Computed values

Formula, Case, Functional, Remark, E(pre-reaction complex) − E(surface) − E(gas-phase reactant) [eV], Relative energy of the product (non-interacting reactants taken as zero) [eV], "Reaction energy referenced to the separated reactants, for the most favourable site found [eV]"
α-cristobalite SiO2(101) with 4.9 single silanols per nm², "reaction O-W(NtBu)2(NMe2)* + H2O → O-W(NtBu)(NHtBu)(NMe2)(OH)* (addition across a double bond; following O-H* + W(NtBu)2(NMe2)2 → O-W(NtBu)2(NMe2)* + HNMe2; the grafted W is bonded to one O of the surface), 1.63 nm² cell", r²SCAN+rVV10, not checked against measurements, -0.78, -0.85, -0.97